Calculated properties

isolated As⁰–Pt⁰ atom pair, lowest state identified, spin-unrestricted SCF
functional: scalar-relativistic r2SCAN
⟨S²⟩ value at R = 1.4 Å: 0.76
⟨S²⟩ value at R = 1.5 Å: 0.76
⟨S²⟩ value at R = 1.6 Å: 0.76
⟨S²⟩ value at R = 1.8 Å: 0.76
⟨S²⟩ value at R = 2 Å: 0.76

an isolated pair of neutral Ar and Br atoms, lowest electronic state found, spin-unrestricted
functional: scalar-relativistic r2SCAN
⟨S²⟩ value at R = 1.8 Å: 0.75
⟨S²⟩ value at R = 2 Å: 0.75
⟨S²⟩ value at R = 2.2 Å: 0.75
⟨S²⟩ value at R = 2.4 Å: 0.75
⟨S²⟩ value at R = 2.6 Å: 0.75
⟨S²⟩ value at R = 2.8 Å: 0.75

an isolated pair of neutral B and Fe atoms, lowest electronic state found, spin-unrestricted
functional: scalar-relativistic r2SCAN
⟨S²⟩ value at R = 0.8 Å: 0.75
⟨S²⟩ value at R = 0.9 Å: 0.81
⟨S²⟩ value at R = 1 Å: 0.76
⟨S²⟩ value at R = 1.1 Å: 0.77
⟨S²⟩ value at R = 1.2 Å: 0.78
⟨S²⟩ value at R = 1.3 Å: 0.82

isolated Cd⁰–La⁰ atom pair, lowest state identified, spin-unrestricted SCF
functional: scalar-relativistic r2SCAN
⟨S²⟩ value at R = 1.4 Å: 0.77
⟨S²⟩ value at R = 1.5 Å: 3.78
⟨S²⟩ value at R = 1.6 Å: 3.77
⟨S²⟩ value at R = 1.8 Å: 3.77
⟨S²⟩ value at R = 2 Å: 3.76
⟨S²⟩ value at R = 2.2 Å: 3.76

isolated Te⁰–Hg⁰ atom pair, lowest state identified, spin-unrestricted SCF
functional: scalar-relativistic r2SCAN
⟨S²⟩ value at R = 0.9 Å: 2.00
⟨S²⟩ value at R = 1 Å: 0.00
⟨S²⟩ value at R = 1.1 Å: 0.00
⟨S²⟩ value at R = 1.2 Å: 0.00
⟨S²⟩ value at R = 1.3 Å: 0.00
⟨S²⟩ value at R = 1.4 Å: 0.00

isolated Ne⁰–Ga⁰ atom pair, lowest state identified, spin-unrestricted SCF
functional: scalar-relativistic r2SCAN
⟨S²⟩ value at R = 1 Å: 0.76
⟨S²⟩ value at R = 1.1 Å: 0.76
⟨S²⟩ value at R = 1.2 Å: 0.76
⟨S²⟩ value at R = 1.3 Å: 0.76
⟨S²⟩ value at R = 1.4 Å: 0.76
⟨S²⟩ value at R = 1.5 Å: 0.76

isolated C⁰–Fe⁰ atom pair, lowest state identified, spin-unrestricted SCF
functional: scalar-relativistic r2SCAN
⟨S²⟩ value at R = 0.35 Å: 0.00
⟨S²⟩ value at R = 0.4 Å: 0.00
⟨S²⟩ value at R = 0.45 Å: 2.00
⟨S²⟩ value at R = 0.5 Å: 2.00
⟨S²⟩ value at R = 0.6 Å: 0.76
⟨S²⟩ value at R = 0.7 Å: 0.19

an isolated pair of neutral Rh and W atoms, lowest electronic state found, spin-unrestricted
functional: scalar-relativistic r2SCAN
⟨S²⟩ value at R = 0.9 Å: 3.92
⟨S²⟩ value at R = 1 Å: 3.87
⟨S²⟩ value at R = 1.1 Å: 3.77
⟨S²⟩ value at R = 1.2 Å: 3.76
⟨S²⟩ value at R = 1.3 Å: 3.76
⟨S²⟩ value at R = 1.4 Å: 3.77

isolated Sc⁰–Pt⁰ atom pair, lowest state identified, spin-unrestricted SCF
functional: scalar-relativistic r2SCAN
⟨S²⟩ value at R = 0.3 Å: 8.76
⟨S²⟩ value at R = 0.35 Å: 0.76
⟨S²⟩ value at R = 0.4 Å: 0.75
⟨S²⟩ value at R = 0.45 Å: 0.76
⟨S²⟩ value at R = 0.5 Å: 3.76
⟨S²⟩ value at R = 0.6 Å: 3.76

an isolated pair of neutral Mn and Kr atoms, lowest electronic state found, spin-unrestricted
functional: scalar-relativistic r2SCAN
⟨S²⟩ value at R = 0.6 Å: 0.76
⟨S²⟩ value at R = 0.7 Å: 0.76
⟨S²⟩ value at R = 0.8 Å: 0.76
⟨S²⟩ value at R = 0.9 Å: 0.76
⟨S²⟩ value at R = 1 Å: 3.76
⟨S²⟩ value at R = 1.1 Å: 3.76

isolated I⁰–Hg⁰ atom pair, lowest state identified, spin-unrestricted SCF
functional: scalar-relativistic r2SCAN
⟨S²⟩ value at R = 2.6 Å: 0.76

isolated Ga⁰–In⁰ atom pair, lowest state identified, spin-unrestricted SCF
functional: scalar-relativistic r2SCAN
⟨S²⟩ value at R = 0.7 Å: 0.00
⟨S²⟩ value at R = 0.8 Å: 0.00
⟨S²⟩ value at R = 0.9 Å: 0.00
⟨S²⟩ value at R = 1 Å: 2.01
⟨S²⟩ value at R = 1.1 Å: 2.01
⟨S²⟩ value at R = 1.2 Å: 2.01

isolated Be⁰–As⁰ atom pair, lowest state identified, spin-unrestricted SCF
functional: scalar-relativistic r2SCAN
⟨S²⟩ value at R = 0.1 Å: 0.75
⟨S²⟩ value at R = 0.125 Å: 0.75
⟨S²⟩ value at R = 0.15 Å: 0.75
⟨S²⟩ value at R = 0.2 Å: 0.75
⟨S²⟩ value at R = 0.25 Å: 0.75
⟨S²⟩ value at R = 0.3 Å: 0.75